{"compound": "Mo3 S4 Te4 W1", "space_group": "No. 187", "system": "temperature: 600 K", "method": "r²SCAN+rVV10", "frequency at 50% cumulative lattice thermal conductivity [cm⁻¹]": 83, "frequency at 90% cumulative lattice thermal conductivity [cm⁻¹]": 134}